Computed values

r2SCAN+rVV10 predicts that Ti substituting for Sc (site 2 of 2) in Sc3ZrPd12 (space group P4/mmm) (1 in 6) has a near-Fermi-level density of states (DOS, window half-width ≈ 0.4 eV) of 0.470 states/eV per atom.

AM05 predicts that anti-CdI2-type dititanium monoxide has a near-Fermi-level density of states (DOS, window half-width ≈ 0.4 eV) of 0.427 states/eV per atom.

r2SCAN gives V_Zn^{×} in tetragonal TaCu3Zn2 (space group P4/mmm) (24-atom cell) a near-Fermi-level density of states (DOS, window half-width ≈ 0.4 eV) of 0.457 states/eV per atom.

PBEsol predicts that V_La^{×} in tetragonal La2Ir3PtSn4 (space group P-4m2) (30-atom cell) has a near-Fermi-level density of states (DOS, window half-width ≈ 0.4 eV) of 0.660 states/eV per atom.

PBEsol predicts that monoclinic V2Pd2AgAu (space group C2) (remark: doubtful) has a near-Fermi-level density of states (DOS, window half-width ≈ 0.4 eV) of 0.813 states/eV per atom, an electron spin polarization in an energy window around EF of 3.10 %, a max. atomic spin moment ms of 0.822 Bohr magnetons and a ΔE_mix vs. C2/c VPdAu and C2/c VPdAg of -5.610 meV atom⁻¹.

PBEsol predicts that Pt_Ir in hexagonal IrAl3 (space group P63/mmc) (12.5% Pt) has a near-Fermi-level density of states (DOS, window half-width ≈ 0.4 eV) of 0.248 states/eV per atom.

v2-sregTM gives Au_i^{×} in tetragonal Y2Au2Sn (space group P42/mnm) (40-atom cell) a near-Fermi-level density of states (DOS, window half-width ≈ 0.4 eV) of 0.462 states/eV per atom.

r2SCAN gives W_Te^{×} (site 4 of 4) in trigonal Nb2WSe2Te4 (space group P3m1) (36-atom cell) a near-Fermi-level density of states (DOS, window half-width ≈ 0.4 eV) of 0.460 states/eV per atom.